{"formula": "gaseous VO(NH2)2", "case": "name: diamidooxovanadium", "xc": "ωB97X-D3(BJ)", "V Hirshfeld charge [e]": 0.55, "O Hirshfeld charge [e]": -0.35, "net charge of each amido ligand from Hirshfeld population analysis [e]": -0.10, "Hirshfeld atomic spin population of vanadium": 1.06, "Hirshfeld atomic spin population of oxygen": -0.05, "Hirshfeld spin population per amido ligand": -0.01}
{"formula": "gaseous VOCl3", "case": "name: trichlorooxovanadium", "xc": "ωB97X-D3(BJ)", "V Hirshfeld charge [e]": 0.45, "O Hirshfeld charge [e]": -0.21, "Hirshfeld partial charge on each chlorine atom [e]": -0.08}
{"formula": "gaseous V(NEtMe)4", "case": "name: tetrakis(ethylmethylamido)vanadium", "xc": "ωB97X-D3(BJ)", "V Hirshfeld charge [e]": 0.42, "Hirshfeld charge on each ethylmethylamido ligand [e]": -0.11, "Hirshfeld atomic spin population of vanadium": 1.00, "Hirshfeld spin population on each ethylmethylamido ligand": 0}
{"formula": "gaseous VCl3(NHMe)⁺", "case": "singlet, cation of: trichloro(methylamido)vanadium", "xc": "ωB97X-D3(BJ)", "remark": "the ion is at best metastable", "V Hirshfeld charge [e]": 0.49, "least positive Hirshfeld charge at a single Cl center [e]": 0.05, "highest net charge on an individual chlorine atom from Hirshfeld population analysis [e]": 0.10, "Hirshfeld charge on the methylamido ligand [e]": 0.31}
{"formula": "gaseous VCl2⁺", "case": "triplet, cation of: vanadium dichloride", "xc": "ωB97X-D3(BJ)", "V Hirshfeld charge [e]": 0.88, "Hirshfeld partial charge on each chlorine atom [e]": 0.06, "Hirshfeld atomic spin population of vanadium": 2.11, "Hirshfeld atomic spin population of each Cl": -0.05}
{"formula": "gaseous VH2⁺", "case": "quintet, rearranged, cation of: vanadium dihydride", "xc": "ωB97X-D3(BJ)", "V Hirshfeld charge [e]": 0.82, "Hirshfeld partial charge on each hydrogen atom [e]": 0.09, "Hirshfeld atomic spin population of vanadium": 3.92, "Hirshfeld atomic spin population of each H": 0.04}
{"formula": "gaseous VBr3⁺", "case": "doublet, cation of: vanadium tribromide", "xc": "ωB97X-D3(BJ)", "V Hirshfeld charge [e]": 0.49, "Hirshfeld partial charge on each bromine atom [e]": 0.17, "Hirshfeld atomic spin population of vanadium": 1.18, "Hirshfeld atomic spin population of each Br": -0.06}
{"formula": "gaseous V(NH2)2", "case": "name: diamidovanadium", "xc": "ωB97X-D3(BJ)", "V Hirshfeld charge [e]": 0.40, "net charge of each amido ligand from Hirshfeld population analysis [e]": -0.20, "Hirshfeld atomic spin population of vanadium": 2.98, "Hirshfeld spin population per amido ligand": 0.01}
{"formula": "gaseous VH3", "case": "name: vanadium trihydride", "xc": "ωB97X-D3(BJ)", "V Hirshfeld charge [e]": 0.48, "Hirshfeld partial charge on each hydrogen atom [e]": -0.16, "Hirshfeld atomic spin population of vanadium": 2.09, "Hirshfeld atomic spin population of each H": -0.03}
{"formula": "gaseous V(O)H2", "case": "name: dihydridooxovanadium", "xc": "ωB97X-D3(BJ)", "V Hirshfeld charge [e]": 0.57, "O Hirshfeld charge [e]": -0.30, "Hirshfeld partial charge on each hydrogen atom [e]": -0.13, "Hirshfeld atomic spin population of vanadium": 1.09, "Hirshfeld atomic spin population of oxygen": -0.08, "Hirshfeld atomic spin population of each H": -0.01}
{"formula": "gaseous V(NMe2)3⁺", "case": "doublet, cation of: tris(dimethylamido)vanadium", "xc": "ωB97X-D3(BJ)", "V Hirshfeld charge [e]": 0.53, "minimum Hirshfeld charge of any NMe2 ligand [e]": 0.11, "maximum Hirshfeld group charge q(NMe2) of an individual dimethylamido ligand [e]": 0.18, "Hirshfeld atomic spin population of vanadium": 1.17, "Hirshfeld spin population per dimethylamido ligand (lowest value)": -0.11, "maximum Hirshfeld spin population on a single dimethylamido ligand": -0.01}
{"formula": "gaseous V(SH)2⁻", "case": "quintet, anion of: bis(sulfanyl)vanadium", "xc": "ωB97X-D3(BJ)", "V Hirshfeld charge [e]": -0.12, "net charge on each mercapto group from Hirshfeld population analysis [e]": -0.44, "Hirshfeld atomic spin population of vanadium": 3.81, "Hirshfeld spin population on each sulfanyl ligand": 0.10}
{"formula": "gaseous V(iPr)Cl3⁻", "case": "triplet, anion of: trichloro(isopropyl)vanadium", "xc": "ωB97X-D3(BJ)", "V Hirshfeld charge [e]": 0.25, "Hirshfeld (stockholder) charge of the propan-2-yl group [e]": -0.27, "Hirshfeld partial charge on each chlorine atom [e]": -0.33, "Hirshfeld atomic spin population of vanadium": 1.87, "Hirshfeld spin population on the isopropyl ligand": -0.02, "Hirshfeld atomic spin population of each Cl": 0.05}
{"formula": "gaseous V(NH2)3", "case": "name: triamidovanadium", "xc": "ωB97X-D3(BJ)", "V Hirshfeld charge [e]": 0.47, "minimum Hirshfeld charge of any NH2 ligand [e]": -0.17, "maximum Hirshfeld group charge q(NH2) of an individual amido ligand [e]": -0.13, "Hirshfeld atomic spin population of vanadium": 1.97, "minimum Hirshfeld spin population on a single amido ligand": -0.01, "highest amido-group spin population (Hirshfeld)": 0.02}
{"formula": "gaseous V(NH2)4⁻", "case": "triplet, anion of: tetraamidovanadium", "xc": "ωB97X-D3(BJ)", "V Hirshfeld charge [e]": 0.29, "net charge of each amido ligand from Hirshfeld population analysis [e]": -0.32, "Hirshfeld atomic spin population of vanadium": 1.82, "Hirshfeld spin population per amido ligand": 0.04}
{"formula": "gaseous VOCl2", "case": "name: dichlorooxovanadium", "xc": "ωB97X-D3(BJ)", "V Hirshfeld charge [e]": 0.57, "O Hirshfeld charge [e]": -0.26, "Hirshfeld partial charge on each chlorine atom [e]": -0.15, "Hirshfeld atomic spin population of vanadium": 1.06, "Hirshfeld atomic spin population of oxygen": -0.08, "Hirshfeld atomic spin population of each Cl": 0.01}